Simulation summary

- Co4NiCu2 (R3m), (11-20) surface, 3.7 Å film: MACE-MPA-0 (machine-learned potential) surface energy 2.21 J/m²
- Mg-Ga-Al compound Mg₂Ga₂Al₃ (C2/m, No. 12), (100) surface plane, t_film = 4.7 Å: r2SCAN meta-GGA surface energy 0.84 J/m²
- Zr-Pd-Zn-Al compound Zr₂Pd₄ZnAl (P3̄m1, No. 164), (101̄0) surface plane, t_film = 11.1 Å: PET-OMat-S (machine-learned potential) surface energy 1.85 J/m²
- Fe-Co-Pd compound Fe₂Co₂Pd (I4/mmm, No. 139), (110) surface plane, t_film = 7.9 Å: r2SCAN meta-GGA surface energy 2.21 J/m²
- Al1 As1 S1 Zn1 (112̄0) (R3m, No. 160), t_film = 9.8 Å: r2SCAN+rVV10 (remark: doubtful: it includes the strain energy of another functional's geometry) surface energy 0.78 J/m²
- Yb-Ga-Al compound YbGa₂Al₂ (I4/mmm, No. 139), (100) surface plane, t_film = 8.3 Å: GGA-PBEsol surface energy 1.06 J/m²
- Mn-Fe-Co-Ni compound MnFe₂CoNi₂ (P4mm, No. 99), (110) surface plane, t_film = 6.9 Å: HSE06 hybrid DFT (remark: doubtful: it includes the strain energy of another functional's geometry) surface energy 1.07 J/m²
- Hf2Ti3Ge4 (P21/c), (010) surface, 10.3 Å film: r2SCAN meta-GGA surface energy 2.18 J/m²
- V-Cr-Zn compound V₅Cr₄Zn (P4/mmm, No. 123), (101) surface plane, t_film = 11.4 Å: r2SCAN meta-GGA surface energy 3.07 J/m²
- Nb4InC2Bi (P-6m2), (11-20) surface, 6.5 Å film: MACE-MPA-0 (machine-learned potential) surface energy 1.66 J/m²
- tungsten nitride (WN) (Pm3̄m, No. 221), (110) surface plane, t_film = 3.9 Å: rMS-RPBEl (remark: doubtful: it includes the strain energy of another functional's geometry) surface energy 3.67 J/m²
- MgAgCl3 (P21/m), (110) surface, 13.1 Å film: DFT-LDA (remark: doubtful: it includes the strain energy of another functional's geometry) surface energy 0.28 J/m²
- Bi1 S1 Te1 (001) (C2/m, No. 12), t_film = 22.5 Å: GGA-PBEsol (remark: doubtful: the k-mesh, or the interpolation on it, may be too coarse) surface energy 0.29 J/m²
- titanium nickel arsenide (Ti₂NiAs) (P2₁/m, No. 11), (010) surface plane, t_film = 5.4 Å: GGA-PBEsol surface energy 2.13 J/m²
- Y-Ti-Ir-Al compound YTiIr₂Al (I4̄m2, No. 119), (100) surface plane, t_film = 6.0 Å: r2SCAN meta-GGA surface energy 1.71 J/m²
- Ag-Al compound AgAl₃ (Pmmn, No. 59), (010) surface plane, t_film = 6.0 Å: optB88-vdW (remark: doubtful: it includes the strain energy of another functional's geometry) surface energy 1.06 J/m²
- tantalum silicide (Ta₂Si) (Pnma, No. 62), (100) surface plane, t_film = 10.1 Å: HSE06 hybrid DFT (remark: doubtful: it includes the strain energy of another functional's geometry) surface energy 3.51 J/m²
- Cl1 I1 Rb1 (100) (P1̄, No. 2), t_film = 4.6 Å: r2SCAN meta-GGA surface energy 0.17 J/m²
- Cl1 K1 Mo1 O5 P1 (100) (P4/nmm, No. 129), t_film = 6.4 Å: r2SCAN+rVV10 surface energy 0.29 J/m²
- silver copper sulfide (AgCuS) (Pnma, No. 62), (100) surface plane, t_film = 11.9 Å: GGA-PBEsol surface energy 0.69 J/m²
- Ba2MgF6 (I4/mmm), (100) surface, 6.0 Å film: SevenNet-0 (machine-learned potential) surface energy 0.53 J/m²
- Ta-Pd compound Ta₃Pd (Cmmm, No. 65), (100) surface plane, t_film = 8.6 Å: DFT-LDA (remark: doubtful: it includes the strain energy of another functional's geometry) surface energy 2.92 J/m²
- zinc tungsten oxide (ZnWO₄) (P2₁/c, No. 14), (010) surface plane, t_film = 11.7 Å: GGA-PBEsol surface energy 0.37 J/m²
- lanthanum zinc silicide (LaZnSi) (P6̄m2, No. 187), (112̄0) surface plane, t_film = 16.7 Å: AM05 (remark: doubtful: it includes the strain energy of another functional's geometry) surface energy 1.49 J/m²